Computed values

compound; space group; case; method; remark; maximum phonon energy [meV]
hexagonal IrLi2Si3; P63/mmc; -; PBEsol+SOC; -; 68
indium(III) antimonide-IV; Cmcm; -; PBEsol+SOC; -; 18
cubic In2Ni; Fm-3m; -; DFT (r2SCAN); -; 24
hexagonal Al3Cu2PtZr3; P-62m; -; DFT (r2SCAN); -; 45
rhombohedral ordered Zr0.75Ti0.25N; R-3m; -; DFT (r2SCAN); -; 66
L12 AgCu3; Pm-3m; -; DFT (r2SCAN); -; 30
half-Heusler SnInLi; -; -; PBEsol+SOC; -; 33
rhombohedral Al7Ag2Ca3; R-3m; -; DFT (r2SCAN); -; 45
rock-salt scandium monobismuthide; -; -; DFT (r2SCAN); -; 28
tetragonal barium dioxide; I4/mmm; holes; PBEsol on HSE06 bands+SOC; At their thermal speed the carriers would travel less than 0.5 nm between collisions, so transport in bands, which the calculation assumes, doesn't hold; 110
orthorhombic In2NiDy; Cmcm; -; DFT (r2SCAN); -; 25
hexagonal Al2Pt3Sr; P6/mmm; -; PBEsol+SOC; -; 51
orthorhombic Ti4BN2; Cmcm; -; DFT (r2SCAN); -; 77
Cu2O; Pn-3m; holes; PBEsol on HSE06 bands+SOC; -; 83
tetragonal dysprosium nickel borocarbide; I4/mmm; -; DFT (r2SCAN); -; 160
hexagonal scandium monotelluride; P63/mmc; -; PBEsol+SOC; -; 29
trigonal Ti3ZrSb2P2; P3m1; -; DFT (r2SCAN); -; 49
cubic Ga3Er; Pm-3m; -; DFT (r2SCAN); -; 24
hexagonal ZrScN; P-6m2; -; DFT (r2SCAN); -; 69
Zr4C3; C2/m; -; DFT (r2SCAN); -; 76
α-tungsten silicide; -; -; DFT (r2SCAN); -; 58
tetragonal ZnNb2Hf2; I4/mmm; -; DFT (r2SCAN); -; 27
zinc(II) selenide; -; holes; PBEsol on HSE06 bands+SOC; -; 31
hexagonal Rh6LaGe4; P-6m2; -; DFT (r2SCAN); -; 32